According to r2SCAN+D3(BJ), Cd substituting for Ag in AgCN4H4 [P-1] (1 in 4) has a substitution energy of 0.36 eV.
According to PET-OMat-S (machine-learned potential), Si_{Ga} (site 4 of 7) in Ga7N3P4 [Cm, no. 8] (1 in 21) has a substitution energy of -0.48 eV.
At the r2SCAN+D4 level, F_{O} in BaP2O4H4 [Ccce, no. 68] (1 in 16) (remark: doubtful: it includes the strain energy of another functional's geometry) shows a substitution energy of 1.68 eV.
At the DFT-PBEsol level, Cu_{Ta} in TaCr2 [Fd-3m, no. 227] (1 in 8) shows a substitution energy of 1.61 eV.
According to DFT-PBEsol, Nb substituting for Ta in Ta2Ru5As [Pbam] (1 in 8) has a substitution energy of 0.19 eV.
According to DFT-r2SCAN, W_{Sc} (14-fold site) in Sc4PtCu2Ga [R-3m, no. 166] (1 in 16) has a substitution energy of 2.87 eV.
According to MACE-MPA-0 (machine-learned potential), As_{Sb} in Ni2Sn2Sb [P-1, no. 2] (1 in 6) has a substitution energy of -0.08 eV.
At the DFT-HSE06 level, P_{As} in InAsS4 [I-4, no. 82] (1 in 5) (remark: doubtful: it includes the strain energy of another functional's geometry) shows a substitution energy of -1.05 eV.
At the DFT (LDA) level, Sb_{Ge} (site 2 of 2) in Ge2Bi2Te5 [R3m, no. 160] (1 in 8) (remark: doubtful: it includes the strain energy of another functional's geometry) shows a substitution energy of 0.34 eV.
At the DFT (LDA) level, Mo substituting for Al (6-fold site) in θ-Al2O3 [C2/m] (1 in 12) (remark: doubtful: it includes the strain energy of another functional's geometry) shows a substitution energy of 5.57 eV.
At the DFT-HSE06 level, Te_{Ti} in geikielite (magnesium titanium trioxide) [R-3, no. 148] (1 in 8) shows a substitution energy of 8.69 eV.
At the PET-OMat-S (machine-learned potential) level, In substituting for Bi (5-fold site) in BaAg2Bi2 [Cmme] (1 in 12) shows a substitution energy of 0.39 eV.
According to PET-OMAD-S (machine-learned potential), Zn_{Be} in wurtzite beryllium monoxide (1 in 36) has a substitution energy of 3.73 eV.
According to DFT-PBEsol, Mn_{Ir} in Mg6IrBi2 [P31m, no. 157] (1 in 6) has a substitution energy of 1.86 eV.
According to BEEF-vdW, Se_{Te} (site 3 of 8) in CdHg7Te8 [Cm, no. 8] (1 in 24) (remark: doubtful: it includes the strain energy of another functional's geometry) has a substitution energy of -0.04 eV.
According to PET-OMat-S (machine-learned potential), Ca substituting for Cd in Cu2CdSnTe4 [I-42m] (1 in 4) has a substitution energy of -1.54 eV.
According to DFT-PBEsol, Pb_{Ga} in L12 Fe3Ga (1 in 8) has a substitution energy of 2.31 eV.
At the DFT-r2SCAN level, Pd_{Ag} in Ti2Ag [I4/mmm, no. 139] (1 in 9) shows a substitution energy of -1.11 eV.
At the PET-OMat-S (machine-learned potential) level, Au substituting for Al (site 4 of 4) in Mo3Al8 [C2/m] (1 in 24) shows a substitution energy of 1.15 eV.
At the DFT-r2SCAN level, Cu substituting for Co in CrCoPt2 [P4/mmm] (1 in 8) shows a substitution energy of -0.59 eV.
According to DFT-PBEsol, Fe_{Ge} in Zr4Co7Ge6 [Im-3m, no. 229] (1 in 12) has a substitution energy of 2.06 eV.
According to DFT (LDA), Cd_{Mg} (site 2 of 5) in Mg14InSn [P4/mmm, no. 123] (1 in 28) (remark: doubtful: it includes the strain energy of another functional's geometry) has a substitution energy of -0.34 eV.
At the MS1 level, I_{Se} (site 1 of 8) in Ta2WMoSe8 [P3m1, no. 156] (1 in 24) (remark: doubtful: it includes the strain energy of another functional's geometry) shows a substitution energy of 0.44 eV.
At the r2SCAN+D3(BJ)-ATM level, Sb substituting for Se (site 2 of 3) in Re2SSe3 [P-1] (1 in 18) shows a substitution energy of 1.94 eV.